According to DFT-r2SCAN, C10H10FeN4O10 in P-1 (pressure: 3 GPa) has a largest local spin magnetic moment μ_spin of 3.553 μB.